- Cs1 Se8 V5 (C2/m): r2SCAN+rVV10 magnetization M 0.71 μ_B/atom
- As1 Nb3 (Pm$\bar{3}$n): r²SCAN magnetization M 0.00 μ_B/atom
- Zr6PtBi2 (P-62m): r²SCAN formation energy per atom -0.61 eV per atom
- Ge5 Se1 Te4 (I4/mmm): HSE theoretical lowest direct bandgap 0.37 eV, theoretical E$_{g}$ (with SOC) 0.24 eV
- O8 Si2 V3 (P2$_{1}$/c), (10$\bar{1}$) facet: r2SCAN+rVV10 surface energy γ 1.26 J/m²
- C6 Co1 N6 Y1 (P6$_{3}$/mmc), (10$\bar{1}$0) facet, no spin: DFT-LDA surface energy γ 0.72 J/m²
- L21 Ni$_{2}$ZrGa: GGA-PBEsol incompressibility 170 GPa
- AgHg2GaS4 (I-42m): r²SCAN ε$_{elec}$ from r2SCAN 7.93
- As1 Bi1 S3 (Pnma), (001) facet: r²SCAN surface energy γ 0.21 J/m²
- Al1 N2 Sc3 (P6$_{3}$/mmc): r²SCAN elongation of the Wulff shape 1.38, flatness of the crystal's equilibrium form 1, area fraction of the dominant facet family in the Wulff shape 55 %, average surface energy γ$_{avg}$ of the Wulff particle 1.584 J/m², E$_{f}$ of a 5 nm nanoparticle -1.385 eV per atom, Wadell sphericity of the Wulff polyhedron 0.92
- Hf5Si3N (P63/mcm), (0001) surface: GGA-PBEsol work function Φ 3.49 eV
- chalcopyrite ZnGeSb2 (I-42d), (101) surface: r²SCAN (remark: may be polar) surface energy γ 0.64 J/m²